DFT results

Ag1 Au3 Cu2 (P4/mmm); EAM (force field); average volume per atom 15.2 A^3/atom
Cl2 Cs2 I2 Sn1 (I4/mmm), +0.8% (100) biaxial strain; DFT (LDA); lowest zone-center optical phonon frequency (negative if imaginary) 26.25 cm^-1
Mo1 Sb1 Ti2 (P4/mmm); DFT-r2SCAN; basal-plane ρλ 15.18 10⁻¹⁶ Ω m²; ρ0λ along c 9.229 10⁻¹⁶ Ω m²
Cu2 Ga2 Mg1 Sr1 (P3̄m1); r2SCAN+SOC; formation enthalpy -0.33 eV/atom